First-principles data

With r2SCAN, we obtain for Zr₄Sc₂C₃ (space group C2/m) a lowest ω_opt(Γ) (< 0 if imaginary) of 151.7 cm^-1.
With r2SCAN+SOC, we obtain for Li₃CeBi₂ (space group P3̄m1) a maximum atom-resolved spin moment of 1.011 μB and a largest absolute orbital contribution to an atom's magnetic moment of 0.226 μB.
With PET-OMat-S (machine-learned potential), we obtain for Cu2SiO4 (space group I-42d) (+1.6% biaxial strain in the (001) plane) a volume per atom of 11.6 Å³/atom.
With HSE06, we obtain for Zr₃N₂ (space group R3̄m) (+2.4% [11̄00] uniaxial strain) a volume per atom of 14.6 Å³/atom.
Calculations on tetragonal Pt₂Si with r2SCAN+rVV10 yield a mean density of states in a window of roughly ±0.2 eV centred on E_F of 0.239 states/eV per atom and an average Fermi velocity of 11.01 10⁵ m/s.
With PBEsol, we obtain for Cs2PdF6 (space group P-3m1) (at 5 GPa) a lowest ω_opt(Γ) (< 0 if imaginary) of 77.13 cm^-1, an ε_∞ (isotropic average) of 3.023, an orientationally averaged refractive index in the long-wavelength limit of 1.739 and a linear birefringence (e-ray index minus o-ray index) of -0.029.
With PBEsol, we obtain for CdHfN₂ (space group R3̄m) ((0001)-plane biaxial strain: +0.8%) (remark: doubtful: two programs disagree under PBEsol) a static dielectric constant of 73.7.
With HSE06, we obtain for Ga2Al3P5 (space group Imm2) (on the lattice of Ga2Al3As5) a calculated E_g^dir of 2.519 eV.